Computed values

* dissociative electron attachment to gas-phase SiClBr2I yielding Cl⁻ and SiBr2I: r2SCAN-D4//ωB97X-D3(BJ) (remark: not checked against measurements) thermochemical reaction threshold ΔE(0 K) 0.71 eV
* gas-phase electron-impact dissociative ionization e + FeOF → FeO⁺ + F + 2e: r2SCAN-D4//ωB97X-D3(BJ) (remark: not checked against measurements; a ground state's spin is unsure) thermochemical reaction threshold ΔE(0 K) 13.71 eV
* gas-phase dissociative ionization e⁻ + AlMe(hfac) → Al(hfac) + CH3⁺ + 2 e⁻, hfac: hexafluoroacetylacetonato: B2GP-PLYP-D3(BJ)//ωB97X-D3(BJ) (remark: not checked against measurements) thermochemical reaction threshold ΔE(0 K) 12.73 eV
* gas-phase dissociative electron attachment e⁻ + InMe(NCO) → InMe + NCO⁻: ωB97M-V//ωB97X-D3(BJ) (remark: not checked against measurements) thermochemical reaction threshold ΔE(0 K) -0.91 eV